bare Cu(111) surface relative to amorphous Al$_2$O$_3$ with 7.2 OH nm⁻², initial uptake of HfCl4 after the inhibitor pyridine (100 Pa; a full layer wherever it stays), precursor at 10 Pa
functional: transition-state theory on optB88-vdW//r2SCAN+rVV10 (no better than guessing on published processes)
remark: r2SCAN+rVV10 missed its lab check on sticking probabilities; first steps on ideal surfaces, not a film's selectivity; one patch of a glass that a learned potential made; the limits are for a further step that takes 1 s or no time; the slab has a lower form; this approach missed its lab check on selectivity; uptake on Al2O3 may be too high; uptake on Cu(111) is rough
lower limit of log10 of the uptake rate on Cu(111) over that on Al2O3 (150 °C): -8.1
lower limit of log10 of the uptake rate on Cu(111) over that on Al2O3 (250 °C): -9.6
lower limit of log10 of the uptake rate on Cu(111) over that on Al2O3 (350 °C): -10.6
upper limit of log10 of the uptake rate on Cu(111) over that on Al2O3 (150 °C): 0.0
upper limit of log10 of the uptake rate on Cu(111) over that on Al2O3 (250 °C): 0.0
upper limit of log10 of the uptake rate on Cu(111) over that on Al2O3 (350 °C): 0.0